Calculated properties

Zr2I4BrCl [Pm] by rev-vdW-DF2 → electronic density of states near the Fermi level (within about 0.2 eV) 0.524 states/eV per atom
bcc V, -2% (111) biaxial strain by TM → electronic density of states near the Fermi level (within about 0.2 eV) 1.773 states/eV per atom, average vF 3.867 10⁵ m/s, E_strained − E_unstrained 3.196 meV atom⁻¹, average of the two in-plane principal stresses (tension taken as positive) -3.251 GPa
ZrMo5 [Cmmm] by r2SCAN meta-GGA → electronic density of states near the Fermi level (within about 0.2 eV) 0.466 states/eV per atom, Hill shear modulus 99.82 GPa, Hill Young's modulus EH 261.6 GPa, Voigt-Reuss-Hill Poisson ratio ν_VRH 0.311, vL (polycrystal) 6.149 km s⁻¹, speed of sound (shear waves, polycrystal) 3.223 km s⁻¹
Ti2AlC MAX phase [P63/mmc], +1.5% biaxial strain in the (10-10) plane by r2SCAN meta-GGA → electronic density of states near the Fermi level (within about 0.2 eV) 0.328 states/eV per atom, E_strained − E_unstrained 6.570 meV atom⁻¹, average of the two in-plane principal stresses (tension taken as positive) 4.922 GPa
Ti2CoAl3 [R-3m] by DFT (PBEsol) → electronic density of states near the Fermi level (within about 0.2 eV) 1.060 states/eV per atom
Pd4NiCuGa2 [P4/mmm] by DFT (PBEsol) → electronic density of states near the Fermi level (within about 0.2 eV) 0.442 states/eV per atom
TiW2Cu [P4mm] by LAK → electronic density of states near the Fermi level (within about 0.2 eV) 0.971 states/eV per atom, average vF 2.148 10⁵ m/s
FeIr6Cu [P4/mmm], uniaxial strain ∥ [110]: -2.4% by rVV10 → electronic density of states near the Fermi level (within about 0.2 eV) 1.410 states/eV per atom, spin polarisation near the Fermi level 16.92 %, largest single-site spin moment (m_max) 2.389 μB, E_strained − E_unstrained 9.869 meV atom⁻¹, uniaxial stress (+ tensile, − compressive) -9.450 GPa
Ti2ZnN MAX phase, -1% (0001) biaxial strain by r2SCAN meta-GGA → electronic density of states near the Fermi level (within about 0.2 eV) 0.539 states/eV per atom, E_strained − E_unstrained 2.925 meV atom⁻¹, average of the two in-plane principal stresses (tension taken as positive) -3.133 GPa
WGe2 [I4/mmm], +2.4% biaxial strain in the (110) plane by PBEsol+D3(BJ)+SOC → electronic density of states near the Fermi level (within about 0.2 eV) 0.328 states/eV per atom, average vF 4.427 10⁵ m/s
Ba3BiAs4 [Immm] by HISS (remark: doubtful) → electronic density of states near the Fermi level (within about 0.2 eV) 0.194 states/eV per atom
AuSnSb [F-43m] by AM05+SOC (remark: doubtful) → electronic density of states near the Fermi level (within about 0.2 eV) 0.336 states/eV per atom